DFT results

With GGA-PBEsol, we obtain for polar orthorhombic (Pca21) ZrO2 with uncompensated vacancies on 3.12% of the O sites ((001) film at -2% biaxial strain, Zr32O62 cell, single domain, axis 1 the long one and 3 along the polarization as counted from fluorite) (remark: not checked against measurements) a piezoelectric stress coefficient e33 of -1.33 C/m², a piezoelectric stress coefficient e31 of -0.78 C/m², a piezoelectric stress coefficient e32 of -1.81 C/m², a piezoelectric stress coefficient e15 of -0.06 C/m² and a piezoelectric stress coefficient e24 of 0.90 C/m².

Calculations on the gas-phase dissociative ionization e⁻ + TiCl4(NCMe) → TiCl4 + MeCN⁺ + 2 e⁻ (NCMe: acetonitrile) with B2GP-PLYP-D3(BJ)//ωB97X-D3(BJ) (remark: not checked against measurements) yield a thermochemical threshold Eth(0 K) of 12.48 eV.

With GGA-PBEsol, we obtain for the hop of a host Si atom into an adjacent Si vacancy in orthorhombic hafnium monosilicide (Pnma) (jump vector (-0.09, 0.5, 0.28) in fractional coordinates, jump length 2.45 Å) (remark: not checked against measurements) an energy barrier Eb of 0.86 eV.

Calculations on gaseous MnOBr2⁺ (quintet, rearranged, cation of: dibromooxomanganese) with ωB97X-D3(BJ) yield a R_Mn–O of 1.789 Å and a shortest manganese–bromine distance of 2.214 Å.

Calculations on the gas-phase ion-pair formation e⁻ + Hf(NMe2)3(OMe) → Hf(NMe2)2(OMe)⁺ + NMe2⁻ + e⁻ with r²SCAN-D4//ωB97X-D3(BJ) (remark: not checked against measurements) yield a thermochemical threshold Eth(0 K) of 8.89 eV.

With r²SCAN, we obtain for wurtzite Zn₀.₆₇Mg₀.₃₃O with Li on 8.33% of the cation sites and compensating vacancies on 4.17% of the O sites (zero external stress, random alloy modelled by one Zn₂₈Mg₁₆Li₄O₄₆ SQS) (remark: not checked against measurements) a basal-plane static dielectric constant at fixed strain of 7.08 and an εzz (static, z ∥ c) at constant strain of 8.17.

Calculations on gaseous TaF5(C2H4)⁻ (doublet, anion of: (ethylene)pentafluorotantalum) with ωB97X-D3(BJ) yield a zero-point energy of 1.723 eV.

Calculations on a free-standing 2.24 nm thick (110) film of W (Im-3m) (10 atomic layers, 300 K, current along [001]) with r²SCAN (remark: not checked against measurements) yield a ballistic conductance divided by width (Gb/W) of 29.1 G₀/nm, an area-specific ballistic conductance G_bal/A of 1.00 ×10¹⁵ S/m², a per-area ballistic conductance ratio (G/A)/(G/A)_bulk of 1.15 and a conductivity ratio σ/σ_bulk assuming equal, constant relaxation times of 0.993.

With scalar-relativistic r²SCAN, we obtain for the Te + Os system (two neutral atoms in free space) (lowest electronic state found, head-on collision, vs. center-of-mass energy) (remark: not checked against measurements) a closest-approach distance at 300 eV of 1.009 Å, a closest-approach distance at 1000 eV of 0.756 Å and a closest-approach distance at 3000 eV of 0.557 Å.

With GGA-PBEsol, we obtain for tetragonal SrAu₂Si₂ (I4/mmm) (DFT-r2SCAN optimised crystal structure) a Sharvin conductance per unit area through the (001) plane of 0.584 ×10¹⁵ S/m², a Sharvin conductance per unit area through the (100) plane of 0.511 ×10¹⁵ S/m², a Sharvin conductance per unit area through the (110) plane of 0.493 ×10¹⁵ S/m², a Sharvin conductance per unit area through the (101) plane of 0.519 ×10¹⁵ S/m² and a Sharvin conductance per unit area through the (111) plane of 0.501 ×10¹⁵ S/m².

Calculations on a-In-Ga-O (In:Ga = 2:1) containing an H_i defect (Δμ = 0 relative to ½H₂, EF = CBM, sample 4 with 180 atoms) with DD-PBE0 (remark: a learned potential made the glass; not checked against measurements) yield a formation energy of the most favorable site in the +1 charge state of -0.84 eV and a minimum formation energy across sites in the -1 charge state, excluding non-hydride configurations at -1 of 0.24 eV.

Calculations on bulk InAs (F-43m) in which 3.12% of the arsenic sites are occupied by tellurium (impurity density 5.6×10²⁰ cm⁻³) (non-SOC calculation, ordered array of charge-neutral dopants, undoped r2SCAN+rVV10 cell parameters) with LAK on r²SCAN geometries (remark: not checked against measurements; the sampled k-points may miss some valleys) yield an EF − EC (undoped host with the same number of electrons in jellium) of 1.182 eV.

Calculations on the splitting of a free ZrFCl₃ molecule into neutral ZrCl₃ and F fragments with CCSD(T)//ωB97X-D3(BJ) (remark: not checked against measurements) yield a 0 K bond dissociation energy of 6.52 eV.

With HSE06 on r²SCAN geometries, we obtain for a Ga atom (bonded to 5 O; 3.96 Å from the defect) at an O vacancy (charge +2; the missing O was bonded to 2 In, 1 Ga and 1 Zn; nearest metals Zn at 2.5 Å, In at 2.5 Å, Ga at 2.7 Å, In at 2.8 Å and Zn at 3.1 Å) in amorphous InGaZnO4 (remark: such values missed their lab check; a learned potential made the glass) a ⁷¹Ga QCC (C_Q) of -5.4 MHz.

With transition-state theory on rev-vdW-DF2//r²SCAN+rVV10, we obtain for the reaction CoCp2 → C10H9Co* + H* (by C-H scission; CoCp2 = bis(cyclopentadienyl)cobalt) at a full inhibitor layer of acetylacetone (enol) (bound by Hacac → C5H7O2* + ½ H2; 2.7 per nm²), less one molecule per cell, on bare Co(0001) (1.47 nm² cell, gas at 10 Pa) (remark: not checked against measurements; assumes that the H is carried off; its electronic state is in doubt; with estimated vibrations) a log10(net TOF / s⁻¹) at 150 °C, without competing reactions of 4.3, a log10(net TOF / s⁻¹) at 250 °C, without competing reactions of 4.2 and a log10(net TOF / s⁻¹) at 350 °C, without competing reactions of 4.0.

Calculations on osmium replacing silicon (OsSi) in α-quartz silica (P3₂21) (ground-state structure at each charge state q) with r²SCAN (remark: the supercell may bias an open shell's anisotropy; not checked against measurements) yield a change in formation energy per unit tensile biaxial strain in the (001) plane for charge state +1 with the Fermi level at the valence band maximum of 16 meV/%, a strain sensitivity of the defect formation energy under [100] uniaxial tensile stress, signed minimum over orientations (q = +1, Fermi level at VBM) of -8 meV/% and an upper limit over orientations of the formation energy vs. tensile strain slope, uniaxial stress along [100], charge +1, Fermi energy at the valence band edge of 14 meV/%.

With HISS, we obtain for H-decorated O vacancy near the interface of amorphous SiO₂ on amorphous InGaZnO₄ (0.7 Å from interface 2 on the amorphous InGaZnO₄ side) (remark: one site in one model; a lower structure may be missing; the passivant doesn't stay bonded at the defect; includes a wider rearrangement of the stack; its depth differs with its charge; not checked against measurements) a binding energy of H relative to a free H atom (positive if bound), Fermi level at the VBM of amorphous InGaZnO₄ of 5.98 eV and a H binding energy with EF at midgap of a-InGaZnO₄ (free-atom reference, positive = bound) of 4.20 eV.

With r²SCAN+rVV10, we obtain for the reaction [C4H9S]* + WF6 → F* + [C4H9S]WF5 at a full inhibitor layer of butanethiol (bound by BuSH → C4H9S* + ½ H2; 5.6 per nm²), less one molecule per cell, on bare TiN(100) (1.78 nm² cell) (remark: an unconfirmed saddle; the reference layer relaxed to a lower form) a reacting W-S distance at the transition state of 2.47 Å, a reacting F-Ti distance at the transition state of 2.12 Å, a reacting W-F distance at the transition state of 2.71 Å and a reacting S-Ti distance at the transition state of 2.58 Å.

With HSE06 (partly with r²SCAN force constants) + T-matrix, we obtain for antimony replacing carbon (SbC) in 4H-silicon carbide (4H, hexagonal C site, charge state +1) (remark: not checked against measurements; the defect's scattering is probably a little low; a weak resonance can come from the cell's size; from a small supercell, whose images affect the defect strongly) a phonon-scattering resonance frequency f_res of 4.1 THz.

Calculations on F migration by the interstitial mechanism in TiSi2 (Cmcm) (in the slowest direction, along [010]) with r²SCAN+rVV10 + harmonic transition-state theory on rescaled r²SCAN geometries and vibrations (remark: not checked against measurements; most of the impurity would be trapped at vacancies, so a measured diffusivity would be lower) yield a log10 diffusivity (m²/s, T = 100 °C) of -15.4, a log10 diffusivity (m²/s, T = 400 °C) of -11.1, a log10 diffusivity (m²/s, T = 800 °C) of -9.2, a diffusion activation energy Q (from the slope of the Arrhenius plot at 400 °C) of 0.70 eV and a log10 D0 (D0 in m²/s, T = 400 °C) of -5.8.

With HSE06 on r²SCAN geometries, we obtain for an H atom (neighbours In at 1.84 Å (which has 5 O), In at 1.96 Å (4 O); nearest O at 2.79 and 2.80 Å) at an O vacancy holding one H (charge 0; as H on metal; the missing O was bonded to 3 In; nearest metals In at 2.0 Å, In at 2.1 Å, In at 2.1 Å, Ga at 3.5 Å and In at 3.8 Å) in non-crystalline In–Ga–Zn oxide with [In]:[Ga]:[Zn] = 3:1:1 (remark: not checked against measurements; a learned potential made the glass; it may ionize in a larger cell; this form is never the stable one in HSE06) an isotropic hyperfine coupling a_iso(¹H) of 94 MHz, a smallest-magnitude principal value of the ¹H hyperfine tensor of 90.0 MHz, an intermediate-magnitude principal value of the ¹H hyperfine tensor of 92.0 MHz and a principal ¹H hyperfine coupling constant of greatest magnitude of 99.0 MHz.

With transition-state theory on rev-vdW-DF2//r²SCAN+rVV10, we obtain for the reaction C6H5* + H2 → C6H6 + H* at a full inhibitor layer of benzenethiol (bound by PhSH → C6H5* + S* + ½ H2; 2.0 per nm²) on bare Mo(110) (1.54 nm² cell, gas at 10 Pa) (remark: r2SCAN+rVV10 missed its lab check on layers' densities and losses; a lower path may exist; the loss may only thin the layer; the saddle may be that of another motion) a log10(net TOF / s⁻¹) at 150 °C, without competing reactions of -8.7, a log10(net TOF / s⁻¹) at 250 °C, without competing reactions of -3.7, a log10(net TOF / s⁻¹) at 350 °C, without competing reactions of -0.3 and a log10(net TOF / s⁻¹) at 450 °C, without competing reactions of 1.3.

Calculations on a vacancy of N in wurtzite AlN (P63mc) (in its lowest form at each charge) with r²SCAN (remark: not checked against measurements) yield a V_rel (q = 0) of -0.2 Å^3, a dE_f/dε for biaxial strain in the (001) plane, tension positive, q = 0 of 23 meV/%, a strain sensitivity of the defect formation energy under [100] uniaxial tensile stress, signed minimum over orientations (q = 0) of -10 meV/% and a strain sensitivity of the defect formation energy under [100] uniaxial tensile stress, signed maximum over orientations (q = 0) of 44 meV/%.

With ωB97M-V/SMD//B3LYP-D4, we obtain for the aqueous cleavage of the Si-Cl bond of SiH2(SiH3)-Cl (a cluster model of silicon after a halogen's etch) by water (3 further explicit waters, in pure water, associative path) (remark: this method missed its lab check) an electronic complexation energy (reactant complex minus separated reactants) of -23.4 kJ/mol, an electronic energy of the adduct intermediate relative to the separated reactants of -33.7 kJ/mol, an electronic energy of the second transition state (Si–Cl bond breaking with 2 hydrogen transfers) with respect to the isolated reactants of -21.6 kJ/mol and a product complex (PC) electronic energy relative to infinitely separated reactants of -41.0 kJ/mol.

Calculations on gaseous SbMe2(NHtBu) with PBE0-D3(BJ) yield a shortest centre–ligand Sb–C bond length of 2.147 Å, a longest antimony-carbon distance from centre to ligand of 2.161 Å, a Sb-N internuclear separation (center-ligand) of 2.041 Å, a central Sb atomic charge from intrinsic atomic orbitals of 0.87 e and a q_Bader(Sb), central atom of 1.27 e.

Calculations on Li2AgSn2 (I41/amd) (r2SCAN structure) with r²SCAN + SOC yield a resistivity–mean free path product for transport along a, constant-λ approximation of 20.5 ×10⁻¹⁶ Ω m², a resistivity–mean free path product for transport along c, constant-λ approximation of 30.9 ×10⁻¹⁶ Ω m² and a constant-mean-free-path ρλ (harmonic mean over the three principal axes) of 23.1 ×10⁻¹⁶ Ω m².

With ωB97M-V//r²SCAN+rVV10, we obtain for HfCl₄ adsorbate on a bare silicon (100) substrate, p(2×2) buckled-dimer surface (coverage 0.85 per nm², reacted: split into HfCl2 (on Si) and 2 × Cl (on Si), 2 Hf-Cl bonds opened) (remark: the same calculation in r2SCAN+rVV10 missed its lab check; other products may be lower) a reactive adsorption energy from the gas (negative if exothermic) of -2.56 eV.

With rev-vdW-DF2, we obtain for Mo(NH₂)(OH)* → Mo(H₂O)(NH)* on the Mo/N-terminated β-Mo₂N(001) surface (remark: this method missed its lab check; the program warned about an electronic state) an activation energy (Ea) relative to the adsorbed reactant state of 2.03 eV.

With PBEsol on r²SCAN+rVV10 geometries, we obtain for the 180° domain wall on (10-10) in wurtzite Al0.583Mg0.278Ta0.139N (the zigzag inversion boundary IDB*, one random arrangement of 216 sites) (remark: not checked against measurements; the walls aren't all flat) a domain-wall energy of 171 mJ/m² and a mean Eb for domain wall motion by one step, wall kept flat of 248 mJ/m².

With r²SCAN+rVV10, we obtain for an unsupported (100) nanosheet comprising 8 cationic layers of t-HfO₂ (P42/nmc) (indexing cell 3.6 × 3.6 × 5.2 Å, biaxial strain: -1.5%, adsorbates: none) (remark: not checked against measurements; the film left that phase as it relaxed, and what it became depends on the search) an ECoN in cation layer 1 from the surface (mean of both sides) of 5.7, an ECoN in cation layer 2 from the surface (mean of both sides) of 6.7, an ECoN in cation layer 3 from the surface (mean of both sides) of 6.5 and an ECoN in cation layer 4 from the surface (mean of both sides) of 6.6.

Calculations on the reaction Al(hfac)3* → Al vacancy + Al(hfac)3(g) at a top Al atom (originally bonded to 3 F and 3 O) on fluorinated α-Al₂O₃(0001) with 10.2×10¹⁴ F/cm² (rebuilt surface, 1.37 nm² simulation cell) with RPBE//r²SCAN+rVV10 (remark: not checked against measurements; a state may be metastable; crowded by its periodic images; the starting site has a lower form; the surface has many rebuilt forms, and lower ones may exist) yield an E_des of the etch product of 0.34 eV.

With r²SCAN+rVV10, we obtain for perovskite SrTiO₃ with 1 V_Sr + 1 V_O per 4 f.u. (most stable of the configurations tested, unstressed, P1 space group) (remark: not checked against measurements) an effective coordination number (ECN) of titanium of 4.7, a Δr_max(Ti) from the ideal site of 0.28 Å and a Δr_max(O) from the ideal site of 0.58 Å.